- gaseous MoClF3: ωB97M-V//ωB97X-D3(BJ) ground-state spin degeneracy 2S+1 3
- gaseous Mo(CH3N(CH3)NH)(N(CH3)2)3: ωB97M-V//ωB97X-D3(BJ) ground-state spin degeneracy 2S+1 1
- gaseous Cu(acac)(py)⁺, cation of: (acetylacetonato)(pyridine)copper: ωB97M-V//ωB97X-D3(BJ) spin degeneracy of the electronic ground state 2
- gaseous W(CO)4(py)⁺, cation of: tetracarbonyl(pyridine)tungsten: ωB97M-V//ωB97X-D3(BJ) spin degeneracy of the electronic ground state 2